Computed values

[DFT-r2SCAN] ZrC [Fm-3m], interstitial Cd atom (remark: not checked against measurements; it pushes an atom of C off its site): Cd defect formation energy (reference: elemental bulk Cd) = 7.94 eV
[DFT-r2SCAN] Ir [Fm-3m], interstitial-substitutional C-F pair, with F replacing Ir and displaced from the ideal lattice site,, supercell: 108 sites, separation: 1.36 Å, shared host neighbors: 4, Ir neighbors: 4 for C, 12 for F: relaxation volume change ΔV_rel on pairing = -3.4 Å^3, maximum host-atom displacement = 0.06 Å, QTAIM atomic charge q(C) = 0.18 e, minimum C-Ir distance = 2.06 Å, QTAIM atomic charge q(F) = -0.73 e, minimum F-Ir distance = 2.65 Å
[RPBE] ZnS [P63mc], wurtzite, (0001)[1-100] shear, all other stress components relaxed: true shear stress τ at γ = 33.2% = 5.25 GPa
[transition-state theory with Eckart tunneling on PW6B95-D3(BJ)//ωB97X-D3(BJ)] gas-phase addition Nb((CH3)3CN)(N(CH3)2)3 + BH3 → NbH(BH2NC(CH3)3)(N(CH3)2)3 (remark: not checked against measurements; in ωB97M-V at 300 °C it's limited by collisions, so only an upper bound; part of the path wasn't followed, so the barrier may be higher; a lower saddle may exist; overstated, as the saddle lies below the reactants; may be far slower at low pressure; the pair may be trapped as a complex): log10 of the high-pressure-limit rate constant (cm³ molecule⁻¹ s⁻¹) at 100 °C = -9.2, log10 of the high-pressure-limit rate constant (cm³ molecule⁻¹ s⁻¹) at 200 °C = -9.2, log10 of the high-pressure-limit rate constant (cm³ molecule⁻¹ s⁻¹) at 300 °C = -9.1, log10 of the high-pressure-limit rate constant (cm³ molecule⁻¹ s⁻¹) at 400 °C = -9.1
[HSE06 on r²SCAN geometries] amorphous InGaZnO4 of low density (4.75 g/cm³), H atom (neighbours Ga at 1.57 Å (which has 3 O); nearest O at 2.56 and 2.71 Å) at an O vacancy holding one H (charge -1; as H on metal; the missing O was bonded to 2 In, 1 Ga and 1 Zn; nearest metals In at 1.7 Å, Ga at 2.0 Å, In at 2.4 Å, Zn at 2.7 Å and Zn at 3.4 Å) (remark: such values missed their lab check, which had only other elements; a learned potential made the glass; it may ionize in a larger cell; metals trap two of the electrons, and in HSE06 such forms are almost never as stable as charge +1): ²H NMR quadrupolar coupling parameter C_Q = 0.067 MHz, quadrupolar asymmetry parameter η_Q = 0.11
[B3LYP-D4/C-PCM] first transition state in the aqueous cleavage of the Zr-O bond of Zr(OH)3-OZr(OH)3 (a cluster model of ZrO2) by NH2OH (by its O), 3 further explicit waters, etchant at 1 mol/L, a path on which the metal first binds the new group; at this point: Zr-O forms and H transfer: Zr-O bond distance (bond to the leaving group) = 2.145 Å, imaginary-mode frequency ν_i (magnitude) = 116 1/cm, zirconium–oxygen separation along the forming bond = 3.071 Å, ∠(forming bond, bond to LG) = 73 °
[optB86b-vdW] bilayer WSSe in AbA/AbA stacking with the S planes facing (bottom layer Se-W-S, top layer S-W-Se, read upward), under 4 GPa of vertical compressive stress, atomic planes lettered upward, capitals mark anions (remark: not checked against measurements; sensitive to the choice of valence shells): ΔE (ΔH under pressure) vs. AbA BcB stacking = 204.28 meV per unit cell, vertical separation between the closest atomic planes of neighboring layers = 3.275 Å
[DFT-r2SCAN] Mo [Im-3m], C-F pair (interstitial C and F off-centre on a vacant Mo site), 108-site supercell, 2.62 Å apart, sharing no host neighbours, C beside 5 Mo, F beside 4 Mo (remark: not checked against measurements; may include binding to the vacancy beside F; the interaction reaches far, so further shells and periodic images may matter): pair binding energy (positive when binding is favorable) = 0.351 eV
[harmonic transition-state theory on rev-vdW-DF2] CH4* dissociation to CH3* + H* on the Al/Rh termination of RhAl(110), CH3-precovered at 7.9 nm⁻², in-plane cell area 1.01 nm² (remark: this method missed its lab check on clean surfaces' barriers): log10(k_1/s⁻¹), forward step, T = 200 °C = -9.8, log10(k_1/s⁻¹), forward step, T = 300 °C = -6.4, log10(k_1/s⁻¹), forward step, T = 400 °C = -4.1, log10 of the reverse reaction rate per site in s⁻¹ at unit coverages and 300 °C = 9.4, decadic logarithm of the reactive sticking coefficient at 300 °C in the absence of blocking by the layer = -18.0
[RPBE] WC [P-6m2], WC-type, uniaxial compression along [0001], other stress components relaxed: true compressive stress at 0.8% compression = 6.99 GPa, true compressive stress at 2% compression = 18.1 GPa, true compressive stress at 4% compression = 38.0 GPa, true compressive stress at 6% compression = 60.1 GPa, true compressive stress at 8% compression = 84.1 GPa, true compressive stress at 10% compression = 110.5 GPa
[r²SCAN+rVV10] free-standing ZrO2 slab (parent phase: polar orthorhombic Pca21, orientation: (100), cation layers: 6), polar axis along c, 1×2 supercell, clean surfaces, 1 Zn substituting for Zr in the outermost cation layer, 1 O vacancy, both per 51 Å² supercell (remark: not checked against measurements): E_sol relative to wurtzite ZnO (taken up) and monoclinic ZrO2 (given off) = 0.068 eV per Zn, Δ(E_vac,near − E_vac,far) on doping (faces near to and far from the dopants) = 0.06 eV
[TASK on r²SCAN geometries] beryllium-doped 4H-SiC (P6_3mc) containing 3.0×10²¹ cm⁻³ of substitutional Be_C (6.25% of that sublattice), r2SCAN cell dimensions of the dopant-free crystal, periodic neutral dopants, k site 4-fold coordinated by Si, local point group 3m, spin-orbit effects excluded (remark: not checked against measurements; another form is close in energy, and other methods may prefer it; one dopant per cell can't show mixed charge states): free-carrier-to-dopant ratio n_free/N_dop (carriers in host bands) = 0.00
[DD-PBE0] one F atom replacing one O atom in amorphous In-Ga-Zn oxide (In:Ga:Zn atomic ratio 1:3:6), at the oxygen site bound to gallium at 1.82 and 1.90 Å and to zinc at 2.02 Å before defect formation (remark: a learned potential made the glass; not checked against measurements; one site in one model): Fermi level, counted upwards from the conduction band minimum, at which the ion takes two electrons and parts into a neutral O vacancy and a distant ion (charge +1) = -0.49 eV
[ωB97M-V//ωB97X-D3(BJ)] gas-phase dissociative electron attachment e⁻ + SbH(NEtMe)2 → SbH(NEtMe)⁻ + NEtMe (remark: not checked against measurements): thermodynamic energy threshold E_thr at 0 K = 0.96 eV
[r²SCAN on HSE06 geometries] β-Si3N4 [P63/m], Ti incorporated on the Si sublattice paired with C incorporated on the Si sublattice, charge +1, spin 1/2, about C1 symmetry, nucleus: Ti with 4 N at 1.85 to 1.97 Å, part of the defect, 3.33 Å from the atom with the most spin (remark: transition-metal guests' couplings missed their lab check; in a test radical the isotropic part was over 25% off the all-electron value): isotropic hyperfine parameter a for ⁴⁷Ti = 0.76 MHz, dipolar hyperfine constant T for ⁴⁷Ti (A∥ = a_iso + 2T) = 0.12 MHz
[DFT-PBEsol] bare Ru(0001), band of the Ru-C stretch of CH bonded to two C and Ru (mixed with the skeletal bend at CH bonded to two C and Ru; the lower in wavenumber of 2 such; 2 modes per cell) at the reacting site after the step RuCp2 → Ru(C5H5)* + C5H5*, 1.0 nm² cell (remark: the product may have lower forms): average interatomic distance in the bonds that stretch = 2.250 Å
[DFT-r2SCAN] non-crystalline Ga-Zn oxide of metal composition Ga:Zn = 1:1, Ga atom (bonded to 4 O at 1.81 to 1.87 Å), no defects, quench #7 (remark: such values missed their lab check; a learned potential made the glass): nuclear quadrupole coupling constant C_Q of ⁷¹Ga = 16.9 MHz, quadrupolar asymmetry parameter η_Q = 0.40
[DFT-r2SCAN] amorphous In-Ga-Zn-O (In:Ga:Zn = 5:1:6), In atom (bonded to 5 O; 3.91 Å from the defect) at an O vacancy holding one H (charge -1; as H on metal; the missing O was bonded to 2 In and 2 Zn; nearest metals Zn at 2.0 Å, In at 2.0 Å, Zn at 2.2 Å, In at 2.4 Å and Zn at 3.1 Å) (remark: not checked against measurements; a learned potential made the glass; it may ionize in a larger cell; metals trap two of the electrons, and in HSE06 such forms are almost never as stable as charge +1; without the cell's charged background, about 0.2 eV higher per unit of positive charge; with the core hole its sign may differ): initial-state contribution to the In 1s binding energy shift from the average over In atoms in the defect-free film = 0.10 eV, defect-induced initial-state shift in the In 1s binding energy of the same atom = -0.01 eV
[DFT-HSE06] C on O's site with added H near the interface of amorphous SiO2 on β-Ga2O3(-201), 3.2 Å into the β-Ga2O3 from interface 1 (remark: one site in one model; this method missed its lab check): C-13 isotropic hyperfine constant (A_iso) on the maximum-spin atom, charge state +4 = 62.8 MHz
[DFT-r2SCAN] amorphous In-Ga oxide (In:Ga = 1:5), 12 In atoms, defect-free, quenched sample 5 (remark: not checked against measurements; a learned potential made the glass): one-sigma scatter of initial-state 1s BE shifts among In atoms = 0.29 eV, lowest In 1s binding energy relative to the mean over In atoms (initial state) = -0.44 eV, highest In 1s binding energy shift from the atoms' average in the initial-state approximation = 0.56 eV
[ωB97M-V/SMD//B3LYP-D4] the aqueous cleavage of the Si-O bond of SiF3-OB(OH)2 (a cluster model of borosilicate glass) by acid hydrolysis with H3O⁺, 3 further explicit waters, etchant at 1 mol/L, associative path (remark: this method missed its lab check; probably too high, as the hydronium must stay beside the bond): electronic energy of TS2 (H transfer) relative to the separated reactants = -16.5 kJ mol⁻¹, E_el(INT2, adduct) − E_el(separated reactants) = -28.4 kJ mol⁻¹, relative electronic energy of TS3 (H transfer, separated reactants set to zero) = -16.0 kJ mol⁻¹, electronic energy of the third intermediate (an adduct) with respect to the isolated reactants = -22.8 kJ mol⁻¹
[r²SCAN+rVV10] W/Al(100), single adatom at a close-packed step (remark: this method missed its lab check on metal adatoms; probably depends on the cell's size; one such structure, met by chance): free-atom-referenced adsorption energy once the atom has entered or restructured the surface = -6.874 eV
[PBEsol + Landauer transport] Ru substituted on the Al site at the Al3Sc (L1₂) Σ11 (113)[1-10] symmetric tilt boundary, solute coverage 1.81 atoms/nm² (remark: the same calculation in r2SCAN missed its lab check on pure metals' clean boundaries; the solute hardly binds there; the solute's site lies off the boundary plane; the functionals differ widely on the added resistance; may not be converged): increase in resistance-area product over the clean boundary = 0.1 fΩ m², Sharvin-corrected specific resistance = 1.82 fΩ m², average electron reflection coefficient = 51.1 %, Landauer–Büttiker conductance per unit area = 0.2815 ×10¹⁵ S/m²
[PBEsol on r²SCAN geometries] Mo2C [Pbcn], Pd incorporated on the C sublattice (remark: not checked against measurements): solution energy of Pd relative to bulk Pd and diamond = 5.68 eV